DFT results

HSE06 + one-dimensional multiphonon theory predicts that a substitutional scandium impurity at the silicon site paired with a substitutional vanadium impurity at the silicon site in 4H-SiC (kk configuration on Si sites, total magnetic moment 1 μ_B for q = +1 and 0 μ_B for q = 0, metastable configuration for q = 0) (remark: the carrier changes its orbital on the way; such values missed their lab check badly, and real capture can be far faster) has a direct multiphonon capture cross-section at 300 K (hole capture at charge 0) of 1.9e-15 cm², a direct multiphonon capture cross-section at 150 K (hole capture at charge 0) of 2.1e-15 cm², a direct multiphonon capture cross-section at 450 K (hole capture at charge 0) of 1.9e-15 cm², a direct multiphonon capture coefficient at 300 K (hole capture at charge 0) of 1.7e-08 cm³/s and an activation energy of the capture cross-section near 300 K (hole capture at charge 0) of 0.00 eV. HISS + one-dimensional multiphonon theory with HSE06 coupling predicts that a substitutional indium impurity at the gallium site paired with interstitial nitrogen (In_Ga–N_i) in wurtzite GaN in P6_3mc (total magnetic moment 2 μB for q = +1 and 1 μB for q = 0, metastable configuration at q = 0) (remark: the pair isn't bound at some charges; such values missed their lab check badly, and real capture can be far faster) has a direct multiphonon capture cross-section at 300 K (hole capture at charge 0) of 1.3e-21 cm². HSE06 + one-dimensional multiphonon theory gives a substitutional iridium impurity at the indium site (Ir_In) in bixbyite In2O3 in Ia-3 (In site, CN = 6 (O), d_avg = 2.18 Å, M = 1 μB (q = +1), 0 μB (q = 0)) (remark: the carrier changes its orbital on the way; the host also self-traps holes; from an extrapolated curve; other routes probably dominate; such values missed their lab check badly, and real capture can be far faster) a direct multiphonon capture cross-section at 300 K (hole capture at charge 0) of 2.9e-22 cm², a direct multiphonon capture cross-section at 150 K (hole capture at charge 0) of 6.1e-23 cm², a direct multiphonon capture cross-section at 450 K (hole capture at charge 0) of 2.1e-21 cm², a direct multiphonon capture coefficient at 300 K (hole capture at charge 0) of 1.5e-15 cm³/s and an activation energy of the capture cross-section near 300 K (hole capture at charge 0) of 0.10 eV. HISS + one-dimensional multiphonon theory with HSE06 coupling predicts that a substitutional nitrogen impurity at the oxygen site paired with a substitutional nitrogen impurity at the oxygen site (N_O–N_O) in baddeleyite-type HfO2 (on O bonded to 3 Hf at 2.08 Å on average and O bonded to 3 Hf at 2.08 Å on average, magnetization 1 μB per cell at charge +3 and 2 μB per cell at charge +2, not the lowest-energy form at charge +2) (remark: it has rearranged away from the named sites; the host also self-traps holes; the repulsion is overstated; depends on where the coupling is taken; such values missed their lab check badly, and real capture can be far faster) has a direct multiphonon capture cross-section at 300 K (hole capture at charge +2) of 1.3e-22 cm².